{"formula": "α-Al2O3", "sg": "R-3c", "case": "C on Al's site, charge +3, C1 but nearly C3 symmetry, local vibrational mode: the highest of 3", "xc": "r2SCAN", "remark": "its lab check passed, but had no case like this", "harmonic wavenumber [cm-1]": 1402, "harmonic wavenumber (¹³C in place of ¹²C at the defect's C) [cm-1]": 1361}
{"formula": "rutile SnO2", "case": "In(Sn), in its lowest form at each charge", "xc": "DD-r²SCAN", "remark": "not checked against measurements", "relaxation volume (charge +1, Fermi level at the valence band top) [Å³]": 6.7, "relaxation volume (charge +1, Fermi level at the conduction band bottom) [Å³]": 15.3}
{"formula": "gas-phase dissociation LaCl2(OMe)⁺ → LaCl2⁺ + OCH3", "xc": "ωB97M-V//ωB97X-D3(BJ)", "remark": "not checked against measurements", "dissociation energy at 0 K [eV]": 1.50}
{"formula": "bare monoclinic ZrO2(-111) substrate", "case": "ordered monolayer of the alcohol C12H26O (R-OH → RO* + H*, R = dodecyl, H* on a surface anion), 2.25 molecules per nm², 1 per cell", "xc": "rev-vdW-DF2", "remark": "this kind of calculation missed its lab check; such tilts were far too large", "tilt of the tails from the surface normal [degrees]": 67}
{"formula": "D022 Al3Nb", "sg": "I4/mmm", "case": "D022 structure", "xc": "LAK", "remark": "not checked against measurements", "ballistic conductance per area (across the (001) plane) [×10¹⁵ S/m²]": 0.105, "ballistic conductance per area (across the (100) plane) [×10¹⁵ S/m²]": 0.0827, "ballistic conductance per area (across the (110) plane) [×10¹⁵ S/m²]": 0.0806, "ballistic conductance per area (across the (101) plane) [×10¹⁵ S/m²]": 0.0911, "ballistic conductance per area (across the (111) plane) [×10¹⁵ S/m²]": 0.0866, "ballistic conductance per area (mean over all planes) [×10¹⁵ S/m²]": 0.0942}
{"formula": "amorphous SiO2", "case": "one HF molecule, at one cell's bottleneck, in a ring of 10 Si and 10 O atoms, centred 2.52 Å from the nearest atom of the undisturbed glass, closest contact H to O 2.42 Å", "xc": "r²SCAN+rVV10", "remark": "a learned potential made the glass; a lower path may be missing", "length of the hop over the barrier [Å]": 1.9, "largest net move of an atom of the glass in the hop over the barrier [Å]": 0.1, "barrier of that single hop from its shallower side (at coarser settings) [eV]": 0.11, "barrier of that single hop from its deeper side (at coarser settings) [eV]": 0.18}
{"formula": "a-InGaZnO (In:Ga:Zn = 2:1:2)", "case": "In atom (bonded to 6 O; 3.71 Å from the defect) at an O vacancy holding one H (charge +1; as H on metal; the missing O was bonded to 2 In and 2 Zn; nearest metals In at 2.1 Å, In at 2.3 Å, Zn at 2.5 Å, Zn at 3.1 Å and In at 3.7 Å)", "xc": "HSE06 on r²SCAN geometries", "remark": "such values missed their lab check, which had only other elements; a learned potential made the glass", "quadrupole coupling C_Q of ¹¹⁵In [MHz]": -375}
{"formula": "a-InGaZnO (In:Ga:Zn = 5:1:6)", "case": "Zn atom (bonded to 4 O; 2.76 Å from the defect) at an O vacancy holding one H (charge +1; as H on metal; the missing O was bonded to 2 In and 2 Zn; nearest metals Zn at 2.0 Å, In at 2.3 Å, Zn at 2.4 Å, In at 2.5 Å and Zn at 2.9 Å)", "xc": "HSE06 on r²SCAN geometries", "remark": "such values missed their lab check; a learned potential made the glass", "quadrupole coupling C_Q of ⁶⁷Zn [MHz]": 27.1}
{"formula": "amorphous Ga-Zn-O with Ga:Zn = 2:1", "case": "Ga atom (bonded to 4 O; 3.33 Å from the defect) at an O vacancy (charge 0; the missing O was bonded to 3 Ga; nearest metals Ga at 1.4 Å, Ga at 1.6 Å, Ga at 2.3 Å, Zn at 3.2 Å and Ga at 3.3 Å)", "xc": "r2SCAN", "remark": "not checked against measurements; a learned potential made the glass; with the core hole its sign may differ", "initial-state Ga 1s binding-energy shift (relative to its element's mean in the defect-free film) [eV]": -0.08, "initial-state Ga 1s binding-energy shift (relative to the same atom without the defect) [eV]": 0.17}
{"formula": "deposition of MoSi2(s) from MoCl4(g) and 8 SiH3Cl(g), releasing 6 SiCl2(g) and 12 H2(g)", "xc": "RPBE//rev-vdW-DF2", "remark": "this method missed its lab check, putting depositions too far uphill", "electronic reaction energy [eV]": 4.26, "reaction free energy with each gas at 1 bar (200 °C) [eV]": -1.47, "reaction free energy with each gas at 1 bar (300 °C) [eV]": -2.52, "reaction free energy with each gas at 1 bar (400 °C) [eV]": -3.59}
{"formula": "the gas-phase reaction GaEt3(NH2Me) → GaEt3 + MeNH2", "xc": "a collision-limit estimate on r²SCAN-D4//PBE0-D3(BJ)", "remark": "not checked against measurements", "log10 of an upper bound on the high-pressure rate constant in s⁻¹ (200 °C)": 9.5, "log10 of an upper bound on the high-pressure rate constant in s⁻¹ (300 °C)": 11.0, "log10 of an upper bound on the high-pressure rate constant in s⁻¹ (400 °C)": 12.1}
{"formula": "bare Ru(0001)", "case": "intact adsorbed trimethyl(pyrrolidino)silane, coverage 0.99 per nm²", "xc": "r²SCAN on r²SCAN+rVV10 geometries", "work function with the adsorbate [eV]": 3.38}
{"formula": "the gas-phase ion-pair formation e⁻ + PBr → P⁺ + Br⁻ + e⁻", "xc": "r²SCAN-D4//ωB97X-D3(BJ)", "remark": "not checked against measurements", "thermochemical threshold energy at 0 K [eV]": 10.24}
{"formula": "InGaZnO4 (amorphous)", "case": "In atom (neighbours O at 2.04, 2.07, 2.08, 2.19 and 2.27 Å; nearest metal Ga at 2.92 Å; 2.31 Å from the defect) at an O vacancy (charge +2; the missing O was bonded to 2 In and 1 Ga; nearest metals In at 2.3 Å, Ga at 2.9 Å, In at 3.0 Å, Ga at 3.7 Å and Ga at 3.8 Å)", "xc": "LAK ΔSCF on r²SCAN geometries", "remark": "not checked against measurements; a learned potential made the glass; without the cell's charged background, about 0.2 eV higher per unit of positive charge", "core-level In 3d binding-energy shift (relative to its element's mean in the defect-free film) [eV]": 0.08}
{"formula": "wurtzite AlN with 6.25% Ca on the cation sublattice compensated by V_N on 2.08% of N sites", "case": "stress-free, one quasi-random Al45Ca3N47 cell", "xc": "r²SCAN+rVV10", "static permittivity perpendicular to c (at fixed strain)": 8.32, "static permittivity along c (at fixed strain)": 11.14}
{"formula": "a-InGaZnO (In:Ga:Zn = 2:3:1)", "case": "Ga atom (neighbours O at 1.84, 1.87 and 1.94 Å; H at 1.61 Å; nearest metal Ga at 2.96 Å; 1.61 Å from the defect) at an O vacancy holding one H (charge +1; as H on metal; the missing O was bonded to 1 In and 2 Ga; nearest metals Ga at 1.7 Å, In at 2.0 Å, Ga at 2.8 Å, Ga at 2.9 Å and Ga at 3.3 Å)", "xc": "r²SCAN ΔSCF", "remark": "not checked against measurements; a learned potential made the glass; without the cell's charged background, about 0.2 eV higher per unit of positive charge", "core-level Ga 2p binding-energy shift (relative to its element's mean in the defect-free film) [eV]": 0.18}